First-principles data

[PET-OMat-S (machine-learned potential)] Co1 Cu1 Fe1 Sn2 in Pmma: V/N = 15.7 Å³ per atom
[PET-OMAD-S (machine-learned potential)] Ti5Ru4Rh in P4/mmm: V/N = 14.2 Å³ per atom